Simulation summary

formula, system, method, remark, result
an isolated pair of neutral B and Ge atoms, "lowest electronic state found, relative to the separate atoms", scalar-relativistic PBE0, not checked against measurements, E_int at R = 0.35 Å 927.0 eV; E_int at R = 0.4 Å 671.6 eV; E_int at R = 0.45 Å 487.2 eV; E_int at R = 0.5 Å 354.6 eV; E_int at R = 0.6 Å 195.1 eV; E_int at R = 0.7 Å 114.3 eV
isolated system of one neutral magnesium atom and one neutral platinum atom, "lowest electronic state found, relative to the separate atoms", scalar-relativistic LDA, "not checked against measurements; lacks spin-orbit coupling, which matters here", E_int at R = 1.5 Å 8.656 eV; E_int at R = 1.6 Å 4.215 eV; E_int at R = 1.8 Å -0.599 eV; E_int at R = 2 Å -2.508 eV; E_int at R = 2.2 Å -3.037 eV
isolated system of one neutral argon atom and one neutral lead atom, "lowest electronic state found, relative to the separate atoms", scalar-relativistic Hartree-Fock, not checked against measurements, E_int at R = 0.3 Å 8562.4 eV; E_int at R = 0.35 Å 5787.6 eV; E_int at R = 0.4 Å 4023.7 eV; E_int at R = 0.45 Å 2867.2 eV; E_int at R = 0.5 Å 2097.2 eV; E_int at R = 0.6 Å 1204.3 eV
isolated system of one neutral calcium atom and one neutral titanium atom, "lowest electronic state found, relative to the separate atoms", scalar-relativistic CCSD(T), "not checked against measurements; less sure, as one determinant describes the pair poorly", E_int at R = 2 Å 2.718 eV; E_int at R = 2.2 Å 1.868 eV
isolated system of one neutral cobalt atom and one neutral rhodium atom, "lowest electronic state found, relative to the separate atoms", scalar-relativistic MP2, "not checked against measurements; less sure, as one determinant describes the pair poorly; far from CCSD(T), as second order isn't enough", E_int at R = 1.3 Å 19.64 eV; E_int at R = 1.4 Å 9.808 eV; E_int at R = 1.6 Å 0.386 eV
isolated system of one neutral zinc atom and one neutral indium atom, "lowest electronic state found, relative to the separate atoms", scalar-relativistic ωB97M-V, not checked against measurements, E_int at R = 0.3 Å 9109.9 eV; E_int at R = 0.35 Å 6104.7 eV; E_int at R = 0.4 Å 4271.7 eV; E_int at R = 0.45 Å 3072.3 eV; E_int at R = 0.5 Å 2189.1 eV; E_int at R = 0.6 Å 1169.1 eV
an isolated pair of neutral Sc and Au atoms, "lowest electronic state found, relative to the separate atoms", scalar-relativistic CCSD(T), not checked against measurements, E_int at R = 1 Å 156.8 eV; E_int at R = 1.1 Å 99.32 eV; E_int at R = 1.2 Å 63.46 eV; E_int at R = 1.3 Å 40.74 eV; E_int at R = 1.4 Å 26.17 eV; E_int at R = 1.5 Å 16.56 eV
isolated system of one neutral nitrogen atom and one neutral copper atom, "lowest electronic state found, relative to the separate atoms", scalar-relativistic PBE0, not checked against measurements, E_int at R = 0.9 Å 40.24 eV; E_int at R = 1 Å 23.64 eV; E_int at R = 1.1 Å 13.15 eV; E_int at R = 1.2 Å 6.625 eV; E_int at R = 1.3 Å 2.654 eV; E_int at R = 1.4 Å 0.326 eV